When a strontium monoaluminate(100) slab in C2, No. 5 (Al2O2-terminated, with O beneath, from the bulk band edges) is calculated with HSE06, the electron affinity is 2.2 eV.

When the (100) surface of TlH2PO4 in P21/c (ending in half a plane of H over O, from the bulk band edges) is calculated with HSE06, the electron affinity is 2.3 eV.

When a β-dibarium titanate(011) slab (O-terminated, with O and Ba beneath, from the bulk band edges) is calculated with r2SCAN, the electron affinity is 0.3 eV.

When a Cu2Mg2Sb4Sr3(10-10) slab in P-3m1, No. 164 (terminated by a half-occupied layer of Sr, with MgCuSb2 beneath, from the bulk band edges) is calculated with HSE06, the electron affinity is 1.6 eV.

When a CuGaSSe(110) slab in Cc, No. 9 (Se-terminated, with Ga beneath, from the bulk band edges) is calculated with r2SCAN, the electron affinity is 4.2 eV.

When a hexagonal FeInO3(10-10) slab in P63/mmc, No. 194 (FeO2-terminated, with In2O2 beneath, from the bulk band edges) is calculated with r²SCAN+U, the electron affinity is 3.8 eV.

When a CdCu4S8Sn2Zn(110) slab in P-42m, No. 111 (Cu4S4-terminated, with CdZnSn2S4 beneath, from the bulk band edges) is calculated with HSE06, the electron affinity is 5.1 eV.

We ran r2SCAN on an alpha-PbO2-type tin(IV) oxide(110) slab (O-terminated, with Sn beneath, from the bulk band edges) and found that its electron affinity is 5.9 eV. In the lab, SnO2 (phase not stated) shows an electron affinity of 4.3 eV (conduction band minimum relative to vacuum).

We ran r2SCAN on a B4WY(211) slab in Pbam, No. 55 (B4WY-terminated, with B4WY beneath, from the bulk band edges) and found that its electron affinity is 4.0 eV.

We ran r2SCAN on the (11-20) surface of Ge3(PO4)F3 in R3 (ending in F over Ge, from the bulk band edges) and found that its electron affinity is 2.8 eV.

We ran r²SCAN+rVV10 on a nickel thiogallate(0001) slab in P-3m1, No. 164 (S-terminated, with Ga beneath, from the bulk band edges) and found that its electron affinity is 3.7 eV.

When a C12H8MnN4S2(010) slab in C2/c, No. 15 (terminated by 4 H (out of MnH4S2), with 2 C, 2 C, 2 C, 2 C, 2 H, C2N2, 2 H, MnS2 (out of MnH4S2) and 2 C beneath, from the bulk band edges) is calculated with HSE06, the electron affinity is 0.9 eV.

We ran HSE06 on a dirubidium chromate(010) slab in Pnma, No. 62 (O-terminated, with Rb2CrO2 beneath, from the bulk band edges) and found that its electron affinity is 2.8 eV.

We ran r2SCAN on a CdO3Zn2(33-1) slab in Cc, No. 9 (O-terminated, with CdZn2O beneath, from the bulk band edges) and found that its electron affinity is 5.4 eV.

When the (011) surface of HgC4N3H5Cl2 in P21/m (ending in half a plane of Hg over H, from the bulk band edges) is calculated with r²SCAN+rVV10, the electron affinity is 3.5 eV.

We ran r²SCAN+rVV10 on a Ga2Se4Sn(010) slab in Cccm, No. 66 (terminated by a half-occupied layer of Sn, with Se beneath, from the bulk band edges) and found that its electron affinity is 3.6 eV.

When a BaFGaO4Sr2(100) slab in I4/mcm, No. 140 (Sr-terminated, with 2 O beneath, from the bulk band edges) is calculated with HSE06, the electron affinity is -0.5 eV.

When a Cu2O5S2Sc2Sr3(101) slab in I4/mmm, No. 139 (ScO-terminated, with O beneath, from the bulk band edges) is calculated with r2SCAN, the electron affinity is 1.7 eV.

We ran HSE06 on a chalcopyrite silver indium ditelluride(110) slab (AgInTe2-terminated, with AgInTe2 beneath, from the bulk band edges) and found that its electron affinity is 4.5 eV.

When a Ca2HfS4(110) slab in Cmmm, No. 65 (terminated by a half-occupied layer of Ca, with S beneath, from the bulk band edges) is calculated with r2SCAN, the electron affinity is 1.4 eV.

When an AsCo3O8(20-1) slab in C2/m, No. 12 (terminated by a half-occupied layer of Co, with 4 O beneath, from the bulk band edges) is calculated with r²SCAN+U, the electron affinity is 4.2 eV.

We ran HSE06 on the (001) surface of BeSnSb2 in I-42d (ending in half a plane of Sb over BeSn, from the bulk band edges) and found that its electron affinity is 4.4 eV.

We ran r²SCAN+U on a F6Fe2Li(100) slab in P42nm, No. 102 (terminated by 3 F, with LiFe2 beneath, from the bulk band edges) and found that its electron affinity is 5.6 eV.

When an AsMnO8Y2(110) slab in I-4m2, No. 119 (terminated by 2 O, with YAs beneath, from the bulk band edges) is calculated with r²SCAN+U, the electron affinity is 5.5 eV.

When the (001) surface of Rh2O3 in Pbcn (ending in half a plane of O over O and Rh, from the bulk band edges) is calculated with r2SCAN, the electron affinity is 5.4 eV.

When the (10-10) surface of Ba3TeS2 in P-3m1 (ending in half a plane of BaTe over BaS, from the bulk band edges) is calculated with HSE06, the electron affinity is 2.4 eV.

When the (20-1) surface of Li2CuO2 in C2/m (ending in Li over O, from the bulk band edges) is calculated with HSE06, the electron affinity is 0.6 eV.

We ran r2SCAN on a Ba2FO3Sc(100) slab in I4mm, No. 107 (Ba2FO3Sc-terminated, with Ba2FO3Sc beneath, from the bulk band edges) and found that its electron affinity is 0.1 eV.

We ran r2SCAN on a farringtonite magnesium orthophosphate(010) slab in P21/c, No. 14 (terminated by a half-occupied layer of Mg, with O beneath, from the bulk band edges) and found that its electron affinity is 0.9 eV.

When a barium tetrapolyphosphate(2-10) slab in P-1, No. 2 (O-terminated, with O (out of 3 O), 2 O (out of 3 O) and 3 O beneath, from the bulk band edges) is calculated with HSE06, the electron affinity is 1.7 eV.

When a Ba2SiTe4(10-1) slab in P21/m, No. 11 (Ba-terminated, with Te beneath, from the bulk band edges) is calculated with HSE06, the electron affinity is 2.6 eV.

We ran r2SCAN on a chalcopyrite As2BeGe(101) slab (terminated by a half-occupied layer of As, with Be beneath, from the bulk band edges) and found that its electron affinity is 3.8 eV.